Calculated properties

Task: estimate the LDA result for Li2SrNb2O7 in I4/mmm (remark: doubtful: it includes the strain energy of another functional's geometry).
Answer: ΔH<sub>f</sub> -3.04 eV atom⁻¹

Q: What does PBEsol give for Y5CSe4 in I4/m?
A: The mean density of states in a window of roughly ±0.2 eV centred on E<sub>F</sub> is 0.432 states/eV per atom, the G<sub>H</sub> is 50.44 GPa, the Hill Young's modulus E<sub>H</sub> is 126.8 GPa, the VRH Poisson's ratio is 0.257, the polycrystalline P-wave velocity is 5.112 km/s and the polycrystalline shear wave velocity is 2.925 km/s.

Task: estimate the PBEsol result for Pd<sub>5</sub>Co<sub>2</sub>Sn in No. 139.
Answer: total magnetic moment per atom 0.57 μB/atom

Q: What does r2SCAN give for WAlO<sub>4</sub> in No. 47?
A: The density ρ is 7.434 g/cm^3 and the nearest-neighbor distance averaged over all atoms is 1.919 Å.
Measurements on WAlO4 (C2/m) find a density of 7.69 g/cm³ (single crystal).

Task: estimate the PBEsol result for Cd<sub>5</sub>Pb<sub>2</sub>S<sub>6</sub>Se in No. 160 (remark: doubtful).
Answer: electron effective mass m* 0.95 m_e

Q: What does PBEsol give for Sc<sub>3</sub>Y<sub>2</sub>Ga<sub>2</sub>N<sub>7</sub> in No. 160?
A: The electron effective mass m* is 0.33 m_e.

Q: What does r2SCAN give for In3BiTe2 in I4/mmm?
A: The ΔH<sub>f</sub> is -0.28 eV atom⁻¹.

Task: estimate the r2SCAN+rVV10 result for germanium carbide in No. 194.
Answer: calculated band gap E<sub>g</sub> 0.64 eV

Q: What does MACE-MPA-0 (machine-learned potential) give for ZrCrIr<sub>6</sub> in No. 123?
A: The G<sub>H</sub> is 173.6 GPa, the Hill Young's modulus E<sub>H</sub> is 435.4 GPa, the elastic stiffness c11 is 530.4 GPa, the elastic stiffness c12 is 143.9 GPa, the elastic stiffness c13 is 210.7 GPa and the elastic stiffness c33 is 463.9 GPa.

Task: estimate the SCAN result for Ba<sub>2</sub>PtCu in No. 11.
Answer: mean density of states in a window of roughly ±0.2 eV centred on E<sub>F</sub> 0.582 states/eV per atom

Q: What does EAM (force field) give for MoPt2Cu in I4/mmm?
A: The bulk modulus K is 204 GPa.

Q: What does r2SCAN give for Hf<sub>4</sub>NbN<sub>4</sub> in No. 87 (under 5 GPa pressure)?
A: The mean atomic volume is 12.2 Å3/atom.